Computed values

NiTi3 (P4/mmm, tetragonal) | r2SCAN meta-GGA (remark: doubtful) | e-ph coupling constant 0.660
Ga4InN5 (Imm2, orthorhombic) | DFT (PBEsol) | S-wave velocity of the polycrystalline material 3.792 km/s | θ_D^el 547.6 K
SnZn2O4 (I-42d, tetragonal) | DFT (PBEsol) | formation energy from the elements -1.45 eV atom⁻¹
CdRb2F4 (I4/mmm, tetragonal), +1.6% (001) biaxial strain | r2SCAN+D3(BJ)-ATM | static dielectric constant ε_0 13.2
Sc2Ti2O7 (C2/m) | DFT (PBEsol) | formation energy from the elements -3.36 eV atom⁻¹
Sn2InPtBa (Imm2, orthorhombic) | r2SCAN meta-GGA | atomic volume 27.1 Å3/atom
TaTlBa2O6 (Fm-3m, cubic) | r2SCAN meta-GGA | atomic volume 15.0 Å3/atom
MoTi (I4/mmm, tetragonal), keeping the TiNb lattice | r2SCAN meta-GGA | DOS near E_F (about ±0.2 eV) 1.421 states/eV per atom
Al2Ti6C (P-62m, hexagonal), keeping the Ti6Ga2C lattice | r2SCAN meta-GGA | DOS near E_F (about ±0.2 eV) 0.592 states/eV per atom
MgAgSn2 (P4/mmm) | HSE06 hybrid DFT | calculated bandgap 0.00 eV
Cd2AgCuBa2S5 (Cm, monoclinic) | HSE06 hybrid DFT | maximum phonon frequency at Γ (simulation cell) 302.6 1/cm | Ba2Cu2Cd2S5–Ba2Ag2Cd2S5 mixing energy (C2/m endmembers as reference) 4.323 meV/atom
In2Ru3Ta (P4/mmm, tetragonal) | MS-B86bl | DOS near E_F (about ±0.2 eV) 0.420 states/eV per atom